## Si(100)-(2×1) passivated with one F per dimer atom (two per dimer), etch step (*Ge)(*Si)(*SiF)SiF → the surface without it + SiF2(g) (SiF2 leaving, with its neighbour's F; Ge in place of one of the site's Si neighbours), A = 1.18 nm² per surface cell
rev-vdW-DF2//r2SCAN+rVV10 results
remark: r2SCAN+rVV10 missed its lab check on desorption; for the first to leave a perfect terrace
reaction energy (to the separated products): 3.92 eV

## Mo(110) with 0.9×10¹⁴ Br/cm² on its terrace, etch step *MoBr2 + *Br → MoBr3(g) (the Mo is an adatom, and takes Br from the terrace), A = 1.12 nm² per surface cell
RPBE//r2SCAN+rVV10 results
remark: not checked against measurements; other bonds change too; the open-shell product is less sure
reaction energy (to the separated products): 4.46 eV
desorption energy of the gaseous product: 3.88 eV

## pristine W(110), reaction BuCN → C5H8N* + H* (by C-H scission; BuCN = pentanenitrile), slab cell with a surface area of 1.13 nm²
r2SCAN+rVV10 results
remark: not checked against measurements
reaction energy (from the separated reactants to the adsorbed products): -4.50 eV

## the reaction Zn(C2H5)(acac)* → Zn(acac)* + C2H5* on Ru(0001), acac: acetylacetonate
r2SCAN+rVV10//rev-vdW-DF2 results
remark: this method puts whole depositions too far uphill
reaction energy (each species adsorbed separately): -0.36 eV

## Ir(C₂H₅)F₅* → IrF₅* + C₂H₅* on Ir(111)
RPBE//rev-vdW-DF2 results
remark: this method puts whole depositions too far uphill
reaction energy (each species adsorbed separately): 0.20 eV

## Al(CH₃CH(CH₂)CH₃)* → Al* + CH₃CH(CH₂)CH₃* on Al-terminated Al₃Ti(110)
RPBE//rev-vdW-DF2 results
remark: this method puts whole depositions too far uphill
reaction energy (each species adsorbed separately): 0.52 eV

## amorphous SiO2 with 4.1 OH per nm², reaction [CH3O3S]* + Ru(tmm)(CO)3 → [CH3O3S]Ru(tmm)(CO)2* + CO (Ru(tmm)(CO)3 = tricarbonyl(trimethylenemethane)ruthenium) at a full inhibitor layer of methanesulfonic acid (bound by MeSO3H + OH* → CH3SO3* + H2O; 3.4 per nm²), 1.45 nm² cell
HSE06-D3(BJ)//r2SCAN+rVV10 results
remark: not checked against measurements; one patch of a glass that a learned potential made; the slab has a lower form
reaction energy (from the separated reactants to the adsorbed products): 1.31 eV
reaction energy (from the separated reactants to the separated products): 1.47 eV

## the reaction NH* + O* → OH* + N* on Si-terminated PtSi(011) (axes b < a < c)
RPBE//rev-vdW-DF2 results
remark: not checked against measurements; the surface itself rearranges
reaction energy (each species adsorbed separately): 0.12 eV

## *MoO₂Br₂ + *SiI₃ → *MoO₂Br + *SiBrI₃ on Si-terminated Mo₃Si(110)
r2SCAN+rVV10//rev-vdW-DF2 results
remark: this method puts whole depositions too far uphill
reaction energy (each species adsorbed separately): 0.44 eV

## amorphous Al₂O₃ with 7.2×10¹⁴ OH/cm², reaction ethanedithiol → C2H5S2* + H* (by S-H scission; ethanedithiol = 1,2-ethanedithiol), slab cell with a surface area of 1.11 nm²
r2SCAN+rVV10 results
remark: not checked against measurements; one patch of a glass that a learned potential made; the slab has a lower form
reaction energy (from the separated reactants to the adsorbed products): -0.82 eV

## bare Cu(111), reaction Zr(NMe2)4 → Zr(NMe2)3* + NMe2* (Zr(NMe2)4 = tetrakis(dimethylamido)zirconium) at a full inhibitor layer of acetic acid (bound by AcOH → C2H3O2* + ½ H2; 6.7 per nm²), 1.48 nm² cell
optB88-vdW//r2SCAN+rVV10 results
remark: not checked against measurements; a surface atom is drawn up, over an unknown barrier; the inhibitors move aside, over an unknown barrier
reaction energy (from the separated reactants to the adsorbed products): -0.14 eV

## TiN (100), bare, reaction Si2Cl6 → Si(SiCl3)Cl2* + Cl*, slab cell with a surface area of 1.16 nm²
r2SCAN+rVV10 results
remark: not checked against measurements; the product is barely a minimum
reaction energy (from the separated reactants to the adsorbed products): -2.94 eV

## Rh(CH₂CHCH₂)(CO)₂* → Rh(CO)₂* + CH₂CHCH₂* on Rh(211)
optB88-vdW//rev-vdW-DF2 results
remark: this method puts whole depositions too far uphill
reaction energy (each species adsorbed separately): -0.42 eV

## GeSe₂ glass, reaction Se-Se + HF → Se-F + H-Se of one molecule with one Se-Se bond, mean from a sample of 2 typical bonds
PBE0-D3(BJ) on r2SCAN+rVV10 geometries results
remark: the same calculation in r2SCAN+rVV10 missed its lab check on reaction energies; a learned potential made the glass; many such bonds gave no path; at some sites the attacked bond doesn't fully break
reaction energy (from the free gas and the empty glass, negative if favourable): 1.65 eV

## CH₃CCHCCH₂* → CH₂CCHCCH₂* + H* on Al/Rh-terminated RhAl(110)
rev-vdW-DF2 results
remark: not checked against measurements
reaction energy (each species adsorbed separately): -0.10 eV

## amorphous HfO₂ with 6.7×10¹⁴ OH/cm², reaction SiMe2(NMe2)2 → SiMe2(NMe2)* + NMe2* (SiMe2(NMe2)2 = bis(dimethylamino)dimethylsilane), slab cell with a surface area of 1.19 nm²
HSE06-D3(BJ)//r2SCAN+rVV10 results
remark: not checked against measurements; one patch of a glass that a learned potential made; other bonds change too
reaction energy (from the separated reactants to the adsorbed products, with the surface annealed): -0.94 eV

## elementary step cyclo[C(CH₂CH₃)(SiI₃)CHCHCHCH]* → C5H4Et* + SiI₃* on the silicon-terminated NiSi₂(111) surface
rev-vdW-DF2 results
remark: not checked against measurements
reaction energy (each species adsorbed separately): -1.16 eV

## Si₂N₂O glass, reaction Si-O + H2O → Si-OH + H-O of one molecule with one Si-O bond, mean from a sample of 3 typical bonds
r2SCAN on r2SCAN+rVV10 geometries results
remark: the same calculation in r2SCAN+rVV10 missed its lab check on reaction energies; a learned potential made the glass; at some sites the attacked bond doesn't fully break
reaction energy (from the free gas and the empty glass, negative if favourable): 1.60 eV

## fluorosilicate glass (SiOF) with 7% F (modelled as Si36F8O68), reaction Si-O + HF → Si-F + H-O of one molecule with one Si-O bond, lowest found in a search over such bonds
rev-vdW-DF2 on r2SCAN+rVV10 geometries results
remark: the same calculation in r2SCAN+rVV10 missed its lab check on reaction energies; the glass is a bond-switching model
reaction energy (from the free gas and the empty glass, negative if favourable): -0.61 eV